Simulation summary

Formula; Symmetry; System; experiment; Functional; Remark; Result
RhPtNi2; I-4m2; (100) surface, 3.6 Å film; -; PBEsol; -; magnetic moment 0.6 μB per atom
BiSc5Se4; Immm, no. 71; neutral scandium vacancy (VSc) (site 2 of 3), 30-atom cell; -; r2SCAN; -; DOS near E_F (about ±0.4 eV) 0.508 states/eV per atom
CdZn3Cs4As4; I-42m, no. 121; -; -; HSE06; -; computed bandgap 0.6 eV
MgRbH2F; P4/mmm, no. 123; neutral magnesium self-interstitial (Mg_i), 40-atom cell, from the pure elements; -; MACE-MPA-0 (machine-learned potential); -; ΔE_f 5.4 eV
SnPb4S2Se3(0 1 0) surface; Cm, no. 8; 6.4 Å film; -; PBEsol; -; E_vac − E_VBM 4.4 eV
Ni2Pd3Fe3Mn2(1 1 0) surface; P4mm, no. 99; 3.8 Å film; -; r2SCAN; not the ground state; "DOS near E_F (about ±0.2 eV) 0.579 states/eV per atom; spin polarisation near the Fermi level -58.81 %; max. atomic spin moment m_s 4.468 μ_B"
ZnHgS2(0 1 0) surface; Pmc2_1, no. 26; 20.7 Å film; -; SevenNet-l3i5 (machine-learned potential); -; specific surface energy 0.2 J/m^2
In4Sc4Y5(1 0 1) surface; I4/m, no. 87; 4.4 Å film; -; r2SCAN+D3(BJ); -; specific surface energy 1.4 J/m^2
Ga2Pt4CdMg; Cmmm, no. 65; -; -; r2SCAN+rVV10; -; atomic volume 15 Å3/atom
Al2BaS4; P4/nbm, no. 125; neutral sulfur vacancy (VS), 28-atom cell, from the pure elements; -; r2SCAN; -; ΔE_f 4.0 eV
LiZrPdIn; F-43m; neutral Zr-on-Li antisite, 32-atom cell; -; HSE12; -; "computed gap between the highest occupied and lowest unoccupied levels 0.095 eV; M_tot per cell 3 μ_B; max. atomic spin moment m_s 1.262 μ_B"
Ta2Hf3S3Se7; P3m1, no. 156; iodine substituting for selenium (ISe) (site 4 of 7), 1 in 21; -; rVV10; -; DOS near E_F (about ±0.4 eV) 0.386 states/eV per atom
Ir3HfCa2; P6_3/mmc, no. 194; -; -; PBEsol; -; DOS near E_F (about ±0.4 eV) 0.657 states/eV per atom
SnS(0 1 0) surface; P2_12_12_1, no. 19; 14.8 Å film; -; HSE06; -; specific surface energy 0.3 J/m^2
Zn4CdO5(1 0 0) surface; I-4, no. 82; 14.7 Å film; -; HSE06; -; computed direct gap E_g,dir 2.100 eV
TaO2; P2_1/c, no. 14; -; -; HSE06; -; E_form -2.7 eV atom⁻¹
Sn2Ag2Ba; I4/mmm, no. 139; lanthanum substituting for barium (LaBa), 1 in 5; -; r2SCAN; -; "a-axis length 4.796 Å; unit-cell parameter c 11.55 Å; mean distance between the dopant and its 16 nearest neighbours 3.696 Å; change in average atomic volume -1.854 %"
Al7N4P3; Cm, no. 8; oxygen substituting for phosphorus (OP) (site 3 of 3), 1 in 6; -; MACE-MPA-0 (machine-learned potential); -; substitution energy E_sub -4.0 eV
CrW2NbN2; P4mm, no. 99; -; -; r2SCAN; -; DOS near E_F (about ±0.4 eV) 0.343 states/eV per atom
GaNiTa; I4mm, no. 107; -; -; PBEsol; -; "DOS near E_F (about ±0.2 eV) 0.518 states/eV per atom; average band velocity magnitude at E_F 4.711 10⁵ m/s; VRH shear modulus G 78.69 GPa; E_VRH 208.2 GPa; elastic stiffness c11 280.6 GPa; elastic stiffness c12 145.6 GPa"
Al11Cu(1 0 0) surface; C2/m, no. 12; 14.5 Å film; -; PBEsol; -; DOS near E_F (about ±0.2 eV) 0.442 states/eV per atom
TiNb3C2Ge2(11-20) surface; P3m1, no. 156; 4.7 Å film; -; HSE12s; -; WF 3.8 eV
CdSe; Fm-3m, no. 225; sulfur substituting for selenium (SSe), 1 in 27; -; PBEsol+D3(BJ); doubtful: it includes the strain energy of another functional's geometry; substitution energy E_sub -0.4 eV
GaReSi(1 1 0) surface; P4/nmm, no. 129; 6.7 Å film; -; HSE06; -; WF 4.2 eV
Al2CoFe(1 1 0) surface; Fm-3m, no. 225; 10.0 Å film; -; r2SCAN; -; "DOS near E_F (about ±0.2 eV) 0.497 states/eV per atom; spin polarisation near the Fermi level -36.12 %; max. atomic spin moment m_s 2.574 μ_B"
CoRhHfSc(1 1 0) surface; F-43m, no. 216; 8.9 Å film; -; r2SCAN; -; computed bandgap 0.0 eV
In4ZnPd(1 0 1) surface; P4/mmm, no. 123; 14.8 Å film; -; r2SCAN+SOC; -; DOS near E_F (about ±0.2 eV) 0.402 states/eV per atom
Hf3ScN4; Pm-3m, no. 221; -; -; PBEsol; -; DOS near E_F (about ±0.4 eV) 0.276 states/eV per atom
pyrite-type SnO2; Pa-3, no. 205; -; SnO2 (phase not stated): band gap 3.6 eV (bulk, approximate); mBJ; -; "computed largest eigenvalue gap in the neighborhood of the Fermi level 2.445 eV; computed gap between the highest occupied and lowest unoccupied levels 2.445 eV"
V3Ta2Hf2C7; R-3m, no. 166; zirconium substituting for tantalum (Zr_Ta), 16.7% Zr; -; optB86b-vdW; -; DOS near E_F (about ±0.4 eV) 0.417 states/eV per atom
Sn2Cu2Pd(11-20) surface; P-6m2, no. 187; 4.4 Å film; -; r2SCAN; -; WF 4.6 eV
CuZn2WO6; P1; neutral O vacancy (site 1 of 6), 30-atom cell, from the pure elements; -; r2SCAN+rVV10; doubtful: it includes the strain energy of another functional's geometry; ΔE_f 4.1 eV